Computed values

DFT-HSE06 gives monoclinic InGaAl4N3P3 (Cm, monoclinic) (+1.5% uniaxial strain along [100]) a calculated Eg (direct) of 1.091 eV, an energy relative to the unstrained structure of 1.882 meV/atom and a uniaxial stress (+ tensile, − compressive) of 2.562 GPa.